Relaxed structures from a DFT study of Na on Al's site in Ga3AlAs4 (P-43m)

They can include metastable forms and reference structures, such as a clean host or a free molecule. Learned potentials proposed many of the starting structures, and made any amorphous part.

A periodic cell (Al5As24Ga18Na, charge -2), relaxed in r2SCAN:
48
Lattice="-5.6712 -5.6712 5.6712 -5.6712 5.6712 5.6712 -5.6712 0 -11.3425" pbc="T T T"
As -7.062 1.38 -7.129
Na -11.348 -5.651 -5.653
Al -5.649 0.012 -5.706
Ga -8.494 2.795 -5.741
Ga -8.494 -2.81 -5.622
As -7.048 -1.37 -4.254
As -9.933 1.424 -4.257
As -9.833 -4.151 -4.159
Ga -2.842 0.052 -2.858
Ga -11.297 -2.811 -2.825
Ga -5.664 -2.809 -2.819
Ga -14.177 -0.075 -2.825
Ga -8.515 0.016 -2.848
Ga -11.408 2.792 -2.806
As -7.071 -4.231 -1.378
As -9.938 -1.36 -1.384
As -4.226 -1.419 -1.416
As -12.785 1.379 -1.368
As -7.084 1.435 -1.435
As -9.923 4.242 -1.433
Ga -8.507 -2.793 -0.002
Al -11.363 0.011 0.048
Al -5.655 0.013 -0.047
Ga -8.511 2.845 -0.004
As -9.941 -4.229 1.378
As -12.791 -1.422 1.415
As -7.077 -1.36 1.382
As -9.932 1.434 1.432
As -4.228 1.381 1.366
As -7.094 4.238 1.427
Ga -11.353 -2.811 2.815
Ga -5.715 -2.813 2.82
Ga -2.842 -0.075 2.823
Ga -8.501 0.016 2.844
Ga -5.607 2.796 2.804
Ga -14.171 0.055 2.853
As -7.17 -4.161 4.154
As -4.199 4.153 4.187
As -9.964 -1.375 4.251
As -4.274 -1.42 4.274
As -7.082 1.424 4.253
Ga -8.514 -2.817 5.612
Al -11.365 0.006 5.705
Al -5.674 -0.005 5.672
Ga -8.526 2.791 5.731
As -7.072 -1.422 7.068
As -9.954 1.377 7.124
As -7.16 4.138 7.162

A periodic cell (Al5As24Ga18Na), relaxed in r2SCAN with forces of up to 0.10 eV/Å left:
48
Lattice="-5.6712 -5.6712 5.6712 -5.6712 5.6712 5.6712 -5.6712 0 -11.3425" pbc="T T T"
As -7.07 1.389 -7.116
Ga -8.487 -2.821 -5.677
Al -5.667 -0.008 -5.702
Ga -8.484 2.826 -5.705
As -7.069 -1.393 -4.254
As -9.93 1.444 -4.265
As -4.278 1.423 -4.288
As -9.759 -4.135 -4.083
Ga -14.117 0.003 -2.884
Ga -8.518 0.013 -2.858
Ga -2.879 -0.007 -2.884
Ga -11.322 -2.807 -2.806
Ga -5.678 -2.831 -2.829
Ga -11.358 2.832 -2.819
As -7.066 -4.246 -1.383
As -9.921 -1.368 -1.387
As -4.253 -1.42 -1.424
As -12.753 1.397 -1.391
As -7.09 1.419 -1.44
As -9.915 4.236 -1.415
Ga -8.509 -2.821 -0.001
Na -16.987 0.007 0.025
Al -11.346 0.008 0.043
Al -5.676 0.008 -0.039
Ga -8.511 2.813 -0.004
As -12.762 -1.426 1.423
As -7.096 -1.372 1.387
As -9.928 1.421 1.438
As -4.26 1.402 1.387
As -7.111 4.238 1.41
As -1.563 -1.498 1.554
Ga -11.338 -2.833 2.827
Ga -5.704 -2.817 2.807
Ga -5.672 2.833 2.81
Ga -14.131 -0.016 2.888
Ga -8.5 0.012 2.852
Ga -2.9 -0.004 2.869
As -7.222 -4.171 4.108
As -9.945 -1.392 4.252
As -4.303 -1.437 4.289
As -7.091 1.444 4.264
Ga -8.522 -2.831 5.653
Al -11.352 -0.013 5.701
Al -5.673 0.033 5.67
Ga -8.539 2.825 5.703
As -7.047 -1.44 7.042
As -9.954 1.391 7.109
As -9.776 -1.5 9.77

A periodic cell (Al5As24Ga18Na, atomic moments summing to 1 μB), relaxed in r2SCAN:
48
Lattice="-5.6712 -5.6712 5.6712 -5.6712 5.6712 5.6712 -5.6712 0 -11.3425" pbc="T T T"
As -7.116 1.372 -7.104
Na -11.346 -5.224 -5.664
Ga -8.433 -2.812 -5.711
Al -5.664 -0.001 -5.712
Ga -8.545 2.824 -5.725
As -7.049 -1.398 -4.25
As -9.932 1.407 -4.261
As -4.276 1.415 -4.292
As -9.628 -4.014 -3.957
Ga -2.9 -0.092 -2.907
Ga -8.516 -0.005 -2.856
Ga -11.395 2.82 -2.869
Ga -11.385 -2.815 -2.77
Ga -14.185 -0.096 -2.813
Ga -5.682 2.822 -2.849
As -4.252 -1.455 -1.397
As -9.926 -1.387 -1.387
As -12.758 1.371 -1.427
As -7.092 1.404 -1.433
As -9.942 4.206 -1.419
Ga -8.507 -2.832 -0.003
Al -11.355 0.01 0.034
Al -5.66 0.009 -0.032
Ga -8.509 2.808 -0.004
As -12.764 -1.455 1.396
As -7.089 -1.391 1.387
As -9.922 1.405 1.432
As -4.256 1.373 1.427
As -7.076 4.204 1.415
Ga -5.627 -2.818 2.768
Ga -2.831 -0.099 2.81
Ga -11.334 2.823 2.845
Ga -14.116 -0.091 2.903
Ga -8.499 -0.006 2.852
Ga -5.623 2.824 2.865
As -7.383 -4.019 3.954
As -9.966 -1.399 4.247
As -4.274 -1.442 4.274
As -12.737 1.415 4.29
As -7.083 1.408 4.257
As -4.271 4.257 4.269
Ga -8.581 -2.811 5.704
Al -11.352 -0.005 5.71
Al -5.673 -0.006 5.67
Ga -8.473 2.82 5.721
As -7.07 -1.442 7.067
As -9.9 1.37 7.099
As -7.078 4.249 7.073

A periodic cell (Al5As24Ga18Na, charge +2, atomic moments summing to 1 μB), relaxed in r2SCAN:
48
Lattice="-5.6712 -5.6712 5.6712 -5.6712 5.6712 5.6712 -5.6712 0 -11.3425" pbc="T T T"
Na -5.686 0.026 -11.173
As -7.078 1.409 -7.106
Ga -8.442 -2.775 -5.725
Al -5.641 0.02 -5.685
Ga -8.489 2.815 -5.657
As -7.047 -1.378 -4.255
As -9.917 1.407 -4.265
As -9.661 -3.999 -4.013
Ga -8.494 0.007 -2.855
Ga -2.858 -0.026 -2.876
Ga -11.387 -2.776 -2.807
Ga -11.284 2.786 -2.799
Ga -5.666 2.821 -2.842
As -7.066 -4.222 -1.403
As -9.906 -1.372 -1.405
As -4.262 -1.415 -1.433
As -12.759 1.395 -1.41
As -7.087 1.42 -1.427
As -9.919 4.252 -1.409
Ga -8.503 -2.818 -0.011
Al -11.341 0.004 0.03
Al -5.676 0.001 -0.029
Ga -8.507 2.812 -0.006
As -9.925 -4.227 1.389
As -12.746 -1.429 1.412
As -7.1 -1.392 1.395
As -9.926 1.421 1.413
As -4.255 1.407 1.394
As -7.107 4.245 1.395
Ga -5.655 -2.802 2.793
Ga -8.514 -0.001 2.826
Ga -11.334 2.838 2.82
Ga -5.714 2.816 2.799
Ga -14.129 -0.06 2.87
Ga -2.89 0.024 2.868
As -7.23 -4.108 4.094
As -9.946 -1.399 4.226
As -7.098 1.407 4.237
As -4.291 -1.417 4.275
Ga -8.56 2.782 5.616
Ga -8.548 -2.803 5.667
Al -11.365 -0.026 5.664
Al -5.688 0.021 5.673
As -7.094 -1.413 7.064
As -9.964 1.394 7.079
As -7.319 4.008 7.306
Ga -8.494 0.022 8.476
As -9.795 -1.549 9.782

A periodic cell (Al5As24Ga18Na, charge +4), relaxed in r2SCAN:
48
Lattice="-5.6712 -5.6712 5.6712 -5.6712 5.6712 5.6712 -5.6712 0 -11.3425" pbc="T T T"
As -7.056 1.393 -7.096
As -9.97 -1.424 -7.036
Ga -8.454 -2.785 -5.703
Al -5.644 0.004 -5.646
Ga -8.463 2.812 -5.62
Na -11.337 5.527 -5.607
As -9.911 1.414 -4.253
As -7.067 -1.382 -4.235
As -9.707 -4.047 -4.046
Ga -2.867 -0.053 -2.869
Ga -11.375 -2.793 -2.812
Ga -8.493 0.009 -2.839
Ga -11.243 2.823 -2.796
Ga -5.665 2.827 -2.832
As -7.089 -4.209 -1.414
As -9.898 -1.382 -1.409
As -4.291 -1.399 -1.419
As -12.755 1.413 -1.407
As -7.096 1.437 -1.422
As -9.916 4.279 -1.389
Ga -8.508 -2.825 -0.006
Al -11.306 0.011 0.024
Al -5.709 0.009 -0.019
Ga -8.502 2.827 -0.007
As -9.925 -4.213 1.406
As -12.729 -1.407 1.406
As -7.12 -1.393 1.41
As -9.916 1.45 1.418
As -4.256 1.408 1.399
As -7.095 4.278 1.386
As -1.724 -1.71 1.716
Ga -5.641 -2.8 2.812
Ga -8.523 0.004 2.828
Ga -11.352 2.831 2.822
Ga -5.759 2.826 2.788
Ga -14.136 -0.059 2.86
Ga -2.909 0.051 2.895
As -7.276 -4.081 4.067
As -9.953 -1.382 4.227
As -7.101 1.411 4.24
Al -11.37 0.004 5.637
Ga -8.556 2.812 5.584
Ga -8.555 -2.792 5.679
Al -5.682 0.055 5.679
As -7.066 -1.428 7.048
As -9.958 1.406 7.087
Ga -8.449 0.062 8.448
As -9.659 -1.668 9.643

A periodic cell (Al5As24Ga18Na, charge -1, atomic moments summing to 0.5 μB), relaxed in r2SCAN:
48
Lattice="-5.6712 -5.6712 5.6712 -5.6712 5.6712 5.6712 -5.6712 0 -11.3425" pbc="T T T"
As -7.107 1.356 -7.128
Ga -8.544 2.803 -5.763
Ga -8.445 -2.767 -5.741
Al -5.637 0.028 -5.711
Na -11.138 -5.397 -5.427
As -7.043 -1.369 -4.27
As -9.943 1.412 -4.27
As -9.566 -3.895 -3.892
Ga -8.523 0.01 -2.863
Ga -11.433 2.795 -2.858
Ga -5.684 2.831 -2.862
Ga -11.424 -2.77 -2.782
Ga -5.663 -2.817 -2.829
Ga -2.833 0.022 -2.85
As -7.063 -4.246 -1.385
As -9.943 -1.365 -1.388
As -4.241 -1.424 -1.422
As -12.789 1.354 -1.415
As -7.096 1.415 -1.441
As -9.956 4.209 -1.435
Ga -8.51 -2.811 -0.008
Al -11.367 0.02 0.044
Al -5.664 0.006 -0.037
Ga -8.512 2.825 -0.01
As -9.926 -4.243 1.385
As -12.784 -1.456 1.38
As -7.091 -1.38 1.377
As -9.935 1.425 1.426
As -4.252 1.392 1.382
As -7.103 4.23 1.415
Ga -5.75 -2.855 2.807
Ga -2.86 -0.099 2.783
Ga -8.515 -0.008 2.832
Ga -5.64 2.811 2.824
Ga -14.122 -0.077 2.895
As -7.132 -4.237 4.196
As -9.968 -1.403 4.234
As -4.309 -1.435 4.242
As -7.1 1.406 4.239
As -4.277 4.215 4.24
Ga -8.53 -2.861 5.584
Al -11.347 -0.016 5.703
Al -5.686 -0.006 5.662
Ga -8.515 2.803 5.705
As -7.11 -1.432 7.036
As -9.947 1.388 7.104
As -7.117 4.195 7.086
Ga -8.55 -0.097 8.506

A periodic cell (Al5As24Ga18Na, charge +1, atomic moments summing to 1.6 μB), relaxed in r2SCAN:
48
Lattice="-5.6712 -5.6712 5.6712 -5.6712 5.6712 5.6712 -5.6712 0 -11.3425" pbc="T T T"
As -7.079 1.41 -7.115
As -9.96 -1.425 -7.049
Ga -8.435 -2.794 -5.707
Al -5.652 0.016 -5.702
Ga -8.509 2.846 -5.704
As -7.039 -1.385 -4.266
As -9.891 1.403 -4.277
As -9.718 -4.092 -4.109
As -12.999 3.956 -4.007
Ga -8.486 -0.007 -2.855
Ga -2.862 -0.032 -2.904
Ga -11.342 -2.806 -2.823
Ga -14.18 -0.028 -2.816
Ga -11.262 2.764 -2.794
As -7.063 -4.233 -1.412
As -15.599 -1.412 -1.411
As -9.909 -1.383 -1.409
As -4.251 -1.407 -1.426
As -12.745 1.378 -1.402
As -7.079 1.424 -1.443
As -9.904 4.258 -1.419
Ga -8.494 -2.821 -0.021
Al -11.326 -0.004 0.035
Al -5.667 0.024 -0.033
Ga -8.495 2.82 -0.014
Na -0.254 0.112 0.221
As -9.927 -4.234 1.371
As -12.744 -1.439 1.401
As -7.081 -1.383 1.374
As -9.906 1.424 1.418
As -4.246 1.414 1.402
As -7.078 4.234 1.403
Ga -11.328 -2.843 2.819
Ga -5.629 -2.794 2.771
Ga -8.493 -0.005 2.825
Ga -11.327 2.839 2.821
Ga -5.649 2.852 2.84
Ga -14.116 -0.034 2.853
Ga -2.892 0.005 2.875
As -7.254 -4.073 4.031
As -9.947 -1.388 4.233
As -7.068 1.407 4.229
Ga -8.548 2.763 5.609
Ga -8.537 -2.798 5.668
Al -11.365 -0.006 5.668
Al -5.691 0.011 5.692
As -7.09 -1.42 7.086
As -9.934 1.372 7.09

A periodic cell (Al5As24Ga18Na, charge +3, atomic moments summing to 0.5 μB), relaxed in r2SCAN:
48
Lattice="-5.6712 -5.6712 5.6712 -5.6712 5.6712 5.6712 -5.6712 0 -11.3425" pbc="T T T"
As -9.958 -1.418 -7.052
As -7.075 1.409 -7.095
Ga -8.443 -2.789 -5.718
Al -5.647 0 -5.684
Ga -8.49 2.822 -5.647
Na -11.358 -5.616 -5.545
As -9.92 1.415 -4.261
As -7.054 -1.383 -4.243
As -9.647 -4 -3.991
Ga -2.871 -0.064 -2.889
Ga -8.498 0.01 -2.856
Ga -11.383 -2.785 -2.802
Ga -11.288 2.798 -2.803
Ga -5.668 2.818 -2.836
As -7.064 -4.221 -1.401
As -9.894 -1.378 -1.401
As -4.271 -1.418 -1.431
As -12.752 1.391 -1.406
As -7.088 1.415 -1.422
As -9.919 4.245 -1.406
Ga -8.5 -2.829 -0.006
Al -11.336 -0.005 0.033
Al -5.676 0.002 -0.026
Ga -8.511 2.803 -0.013
As -9.936 -4.226 1.388
As -12.743 -1.43 1.42
As -7.105 -1.393 1.402
As -9.923 1.418 1.415
As -4.257 1.408 1.404
As -7.108 4.237 1.388
As -1.656 -1.643 1.638
Ga -5.624 -2.806 2.797
Ga -8.507 0 2.837
Ga -11.34 2.826 2.819
Ga -5.724 2.819 2.799
Ga -14.131 -0.069 2.876
Ga -2.891 0.035 2.877
As -7.301 -4.061 4.02
As -9.948 -1.395 4.225
As -7.094 1.414 4.242
Ga -8.552 2.797 5.609
Ga -8.551 -2.801 5.686
Al -11.369 -0.027 5.665
Al -5.684 0.034 5.677
As -7.079 -1.418 7.062
As -9.951 1.397 7.07
Ga -8.48 0.036 8.468
As -9.768 -1.562 9.746

A periodic cell (Al5As24Ga18Na, charge +1, atomic moments summing to 1.6 μB), relaxed in r2SCAN:
48
Lattice="-5.6712 -5.6712 5.6712 -5.6712 5.6712 5.6712 -5.6712 0 -11.3425" pbc="T T T"
As -7.074 1.376 -7.12
Ga -8.481 -2.826 -5.698
Al -5.664 -0.023 -5.695
Ga -8.49 2.784 -5.681
As -7.075 -1.414 -4.27
As -9.927 1.383 -4.277
As -4.274 1.413 -4.296
As -9.808 -4.15 -4.16
Ga -8.514 -0.027 -2.858
Ga -2.872 -0.034 -2.883
Ga -5.682 2.805 -2.853
Ga -11.356 -2.829 -2.839
Ga -11.299 2.755 -2.797
As -9.936 -1.41 -1.417
As -4.277 -1.438 -1.445
As -12.774 1.364 -1.402
As -7.101 1.396 -1.445
As -9.922 4.233 -1.426
Ga -8.521 -2.844 -0.024
Al -11.355 -0.033 0.022
Al -5.692 -0.02 -0.046
Ga -8.52 2.794 -0.021
As -12.77 -1.452 1.407
As -7.11 -1.411 1.376
As -9.939 1.397 1.407
As -4.266 1.379 1.373
As -7.118 4.222 1.393
Ga -5.674 -2.825 2.786
Ga -14.165 -0.035 2.833
Ga -8.525 -0.027 2.818
Ga -11.361 2.808 2.813
Ga -5.706 2.793 2.788
Ga -2.907 -0.005 2.862
As -7.226 -4.143 4.098
As -4.146 4.105 4.116
As -9.968 -1.414 4.228
As -7.104 1.386 4.227
As -4.302 -1.443 4.274
As -12.769 1.411 4.252
Ga -8.551 -2.827 5.648
Ga -8.58 2.752 5.609
Al -11.391 -0.034 5.655
Al -5.703 -0.01 5.668
Na -5.795 5.558 5.753
As -7.099 -1.444 7.059
As -9.976 1.358 7.081
As -7.345 3.963 7.318
Ga -8.501 -0.019 8.477

A periodic cell (Al5As24Ga18Na, charge -1, atomic moments summing to 0.5 μB), relaxed in r2SCAN with forces of up to 0.10 eV/Å left:
48
Lattice="-5.6712 -5.6712 5.6712 -5.6712 5.6712 5.6712 -5.6712 0 -11.3425" pbc="T T T"
As -7.086 1.349 -7.152
Ga -8.501 -2.843 -5.664
Al -5.663 -0.023 -5.723
Ga -8.467 2.748 -5.684
As -7.065 -1.411 -4.282
As -9.957 1.397 -4.268
As -4.278 1.405 -4.318
As -9.812 -4.196 -4.169
Ga -11.325 -2.861 -2.856
Ga -8.519 -0.019 -2.874
Ga -2.86 0.025 -2.88
Ga -5.677 2.813 -2.871
Ga -11.418 2.799 -2.839
As -7.092 1.397 -1.458
As -9.934 4.212 -1.45
As -9.937 -1.411 -1.426
As -4.239 -1.444 -1.45
As -12.768 1.363 -1.391
Na -16.87 -0.117 -0.103
Al -5.669 -0.026 -0.065
Ga -8.513 -2.841 -0.03
Al -11.351 -0.03 0.013
Ga -8.52 2.803 -0.033
As -12.775 -1.442 1.411
As -7.093 -1.402 1.359
As -9.934 1.398 1.406
As -4.235 1.356 1.353
As -7.122 4.223 1.389
Ga -5.737 -2.849 2.803
Ga -2.863 -0.103 2.807
Ga -8.51 -0.022 2.816
Ga -11.345 2.824 2.822
Ga -5.7 2.754 2.752
Ga -14.164 -0.002 2.854
As -4.03 4.003 3.999
As -7.142 -4.246 4.152
As -9.951 -1.426 4.226
As -7.109 1.399 4.245
As -4.293 -1.46 4.252
As -12.74 1.403 4.267
Ga -8.507 -2.874 5.583
Al -5.679 -0.027 5.642
Al -11.355 -0.041 5.67
Ga -8.531 2.802 5.705
As -7.075 -1.467 7.031
As -9.972 1.372 7.08
As -7.147 4.166 7.119
Ga -8.46 -0.01 8.438

A periodic cell (Al11As48Ga36Na, charge +1, atomic moments summing to 1.6 μB), relaxed in r2SCAN:
96
Lattice="5.6712 11.3425 5.6712 5.6712 5.6712 -11.3425 -5.6712 11.3425 -5.6712" pbc="T T T"
Ga 2.833 11.347 -14.17
As 4.254 12.751 -12.751
As 1.42 15.584 -12.755
As 4.275 18.433 -12.735
Ga 2.791 8.545 -11.293
Al -0.009 11.33 -11.306
Al 5.672 11.336 -11.339
Ga -2.835 14.167 -11.329
Ga 2.836 14.165 -11.334
Al 0.004 16.994 -11.338
Al 5.663 16.986 -11.344
Ga 2.834 19.837 -11.333
Al 5.666 22.673 -11.333
Na 5.468 5.804 -11.227
As 7.051 18.434 -9.954
As 4.259 9.928 -9.91
As 1.419 12.751 -9.919
As 7.085 12.754 -9.926
As -1.418 15.589 -9.922
As 4.25 15.584 -9.919
As 1.413 18.421 -9.928
As 4.249 21.264 -9.917
Ga 2.798 5.661 -8.459
Ga -0.004 8.498 -8.493
Ga 5.663 8.519 -8.47
Ga 2.829 11.337 -8.491
Ga 0.004 14.169 -8.502
Ga 5.665 14.161 -8.503
Ga 2.836 17.006 -8.507
Ga -0.001 19.835 -8.505
Ga 5.659 19.838 -8.5
Ga 2.825 22.665 -8.492
Ga 5.679 25.462 -8.461
As 4.254 7.072 -7.079
As 1.416 9.914 -7.082
As 7.098 9.94 -7.065
As -1.407 12.746 -7.089
As 4.252 12.749 -7.08
As 1.423 15.589 -7.093
As 7.081 15.581 -7.084
As 4.254 18.419 -7.082
As 1.407 21.253 -7.08
As 7.064 21.28 -7.09
As 4.238 24.058 -7.047
Al -0.012 5.679 -5.662
Ga 2.825 8.487 -5.665
Al 0 11.331 -5.663
Al 5.637 11.316 -5.657
Ga 8.461 14.114 -5.676
Ga -2.786 14.197 -5.679
Ga 2.831 14.169 -5.667
Al 0.019 17.012 -5.678
Al 5.666 16.999 -5.668
Ga 2.839 19.843 -5.667
As -1.413 9.909 -4.255
As 1.415 12.751 -4.255
As 4.251 15.588 -4.252
As 1.424 18.42 -4.259
As 1.413 7.075 -4.247
As 4.235 9.903 -4.243
As 7.046 12.713 -4.236
As -1.387 15.618 -4.241
As 7.079 18.412 -4.241
As 4.253 21.245 -4.243
As -4.09 12.899 -4.11
As 9.749 15.393 -4.075
Ga 0.052 2.88 -2.883
Ga 2.843 5.666 -2.831
Ga -0.001 8.492 -2.832
Ga -2.798 11.319 -2.806
Ga 2.826 11.33 -2.831
Ga 0.008 14.167 -2.834
Ga 5.652 14.164 -2.828
Ga 2.837 17.009 -2.833
Ga 0.027 19.851 -2.82
Ga 2.833 22.66 -2.816
As 1.429 4.255 -1.404
As 4.261 7.078 -1.414
As 1.414 9.911 -1.415
As 4.244 12.743 -1.412
As 1.413 15.597 -1.414
As 7.052 15.567 -1.383
As -1.411 18.421 -1.415
As 4.255 18.417 -1.415
As 1.433 21.252 -1.432
Ga 2.838 8.49 -0.003
Al 5.665 11.332 0.002
Ga 2.828 14.167 -0.008
Ga 2.822 19.86 -0.021
As 4.258 9.906 1.415
As 7.094 12.736 1.419
As 4.233 15.604 1.405
As 1.418 18.42 1.415
Ga 2.835 5.671 2.835
Ga 2.783 11.3 2.779
As 4.038 12.974 4.023

A periodic cell (Al11As48Ga36Na, charge -2), relaxed in r2SCAN:
96
Lattice="5.6712 11.3425 5.6712 5.6712 5.6712 -11.3425 -5.6712 11.3425 -5.6712" pbc="T T T"
As 1.412 15.582 -12.783
Ga 2.822 14.167 -11.359
Al -0.004 16.99 -11.361
Ga 2.838 19.842 -11.345
Na 5.68 28.325 -11.327
As 4.259 9.89 -9.934
As 1.418 12.731 -9.939
As -1.417 15.576 -9.929
As 4.263 15.57 -9.939
As 1.416 18.407 -9.934
As 4.254 21.262 -9.927
Ga 5.728 8.506 -8.494
Ga 2.844 11.308 -8.525
Ga -0.008 14.136 -8.514
Ga 5.684 14.162 -8.498
Ga 2.846 16.988 -8.52
Ga -0.002 19.824 -8.508
Ga 5.676 19.839 -8.516
Ga 2.828 22.664 -8.494
Ga 5.607 25.488 -8.496
As 4.256 7.065 -7.11
As 1.418 9.904 -7.092
As 7.086 9.952 -7.052
As -1.434 12.739 -7.091
As 4.255 12.73 -7.091
As 1.419 15.563 -7.11
As 7.107 15.574 -7.089
As 4.268 18.403 -7.1
As 1.411 21.24 -7.08
As 7.069 21.283 -7.105
As 4.24 24.057 -7.049
Ga 2.834 8.463 -5.684
Al -0.015 11.319 -5.681
Ga 2.838 14.153 -5.677
Al 0.032 16.996 -5.695
Al 5.695 16.992 -5.675
Ga 2.862 19.83 -5.676
Ga 8.502 19.838 -5.737
Al 5.674 22.659 -5.683
Ga 2.817 25.482 -5.653
Al 5.65 11.322 -5.644
Ga 8.489 14.141 -5.613
Ga -2.818 14.178 -5.619
As 1.407 7.06 -4.258
As -1.435 9.91 -4.263
As 4.234 9.891 -4.255
As 1.411 12.736 -4.26
As -1.376 15.623 -4.261
As 4.266 15.569 -4.265
As 1.444 18.387 -4.298
As 7.12 18.403 -4.264
As 4.303 21.24 -4.281
As 7.046 12.713 -4.231
As -4.174 12.836 -4.179
As 9.836 15.489 -4.173
Ga -0.013 8.495 -2.852
Ga 0.062 19.815 -2.854
Ga 5.693 19.81 -2.858
Ga 2.852 22.601 -2.851
Ga 2.821 5.638 -2.831
Ga 2.827 11.318 -2.829
Ga -2.833 11.382 -2.838
Ga 0.001 14.17 -2.837
Ga 5.67 14.159 -2.815
Ga 8.493 16.928 -2.822
Ga -2.815 17.009 -2.82
Ga 2.853 16.993 -2.847
As 1.497 21.167 -1.505
As 1.413 4.218 -1.417
As -1.418 7.07 -1.421
As 4.255 7.059 -1.421
As 1.408 9.899 -1.412
As -1.394 12.746 -1.398
As 4.247 12.732 -1.407
As 1.42 15.59 -1.422
As 7.062 15.568 -1.37
As -1.41 18.437 -1.413
As 4.296 18.387 -1.435
Ga 2.849 19.818 -0.068
Al 0 5.641 -0.005
Ga 2.848 8.49 0.008
Al 0.002 11.331 -0.003
Al 5.671 11.32 0.02
Ga 2.829 14.167 0.001
Al 0.004 17.017 -0.001
Al 5.661 16.989 -0.001
As 1.418 7.063 1.415
As 4.257 9.903 1.431
As 1.397 12.742 1.394
As 7.083 12.732 1.445
As 4.24 15.612 1.395
As 1.413 18.442 1.409
Ga 2.836 11.376 2.831
Ga 5.61 14.167 2.825
Ga 2.819 17.011 2.816
As 4.187 12.811 4.182

A periodic cell (Al11As48Ga36Na, atomic moments summing to 1.1 μB), relaxed in r2SCAN:
96
Lattice="5.6712 11.3425 5.6712 5.6712 5.6712 -11.3425 -5.6712 11.3425 -5.6712" pbc="T T T"
Na 0.107 16.97 -16.795
As 1.412 15.603 -12.758
Al 0.012 11.344 -11.341
Ga 2.84 14.184 -11.347
Al -0.006 17.024 -11.348
Ga 2.83 19.861 -11.339
As 4.239 9.934 -9.947
As 1.42 12.768 -9.934
As -1.422 15.606 -9.934
As 4.256 15.604 -9.929
As 1.413 18.436 -9.932
As 4.249 21.286 -9.929
Ga 5.643 8.567 -8.476
Ga 2.834 11.347 -8.517
Ga -0.003 14.183 -8.523
Ga 5.674 14.188 -8.508
Ga 2.838 17.02 -8.514
Ga 5.669 19.863 -8.518
Ga 2.823 22.686 -8.506
Ga 5.666 25.486 -8.477
As 4.244 7.096 -7.093
As 1.41 9.936 -7.095
As 7.091 9.969 -7.06
As -1.417 12.762 -7.106
As 4.25 12.766 -7.096
As 1.417 15.597 -7.107
As 7.085 15.616 -7.1
As 4.258 18.439 -7.1
As 9.92 18.446 -7.09
As 1.406 21.267 -7.09
As 7.072 21.294 -7.107
As 4.237 24.076 -7.058
Al -0.001 5.674 -5.658
Ga 2.819 8.511 -5.677
Al -0.004 11.353 -5.678
Al 5.64 11.352 -5.66
Ga -2.79 14.239 -5.707
Ga 2.831 14.184 -5.681
Ga 8.459 14.152 -5.69
Al 0.022 17.03 -5.699
Al 5.67 17.021 -5.675
Ga 2.844 19.86 -5.681
Ga 8.506 19.854 -5.739
As 1.412 7.095 -4.252
As -1.412 9.924 -4.267
As 4.236 9.924 -4.257
As 1.415 12.765 -4.262
As -1.381 15.642 -4.255
As 4.252 15.6 -4.267
As 1.431 18.425 -4.282
As 7.091 18.448 -4.276
As 4.278 21.266 -4.276
As 7.05 12.747 -4.24
As 9.745 15.425 -4.092
As -4.034 12.992 -4.047
Ga 0.012 19.85 -2.864
Ga 2.842 22.677 -2.86
Ga 2.831 5.679 -2.837
Ga 0 8.515 -2.834
Ga 5.664 8.512 -2.844
Ga -2.785 11.334 -2.798
Ga 2.83 11.349 -2.837
Ga 0.007 14.189 -2.843
Ga 5.655 14.189 -2.83
Ga 2.841 17.021 -2.847
Ga 8.46 17.03 -2.818
Ga 5.676 19.851 -2.845
As 1.514 21.173 -1.517
As 1.402 4.263 -1.433
As -1.42 7.09 -1.424
As 4.252 7.096 -1.42
As 1.419 9.931 -1.416
As -1.383 12.78 -1.385
As 4.244 12.765 -1.414
As 1.416 15.616 -1.426
As 7.065 15.589 -1.392
As -1.415 18.445 -1.427
As 4.287 18.407 -1.431
Al 0.001 5.678 -0.002
Ga 2.843 8.519 0.005
Al 0.019 11.342 0.014
Al 5.671 11.35 0.001
Ga 2.828 14.195 -0.004
Ga 8.496 14.176 0.009
Al -0.006 17.026 -0.008
Ga 2.859 19.834 -0.037
As 1.415 7.097 1.411
As 4.253 9.944 1.418
As 1.413 12.775 1.409
As 7.074 12.768 1.427
As 4.242 15.62 1.403
As 1.416 18.444 1.399
Ga 2.836 5.688 2.83
Ga 2.853 11.398 2.848
Ga 5.612 14.177 2.84
Ga 2.823 17.026 2.823
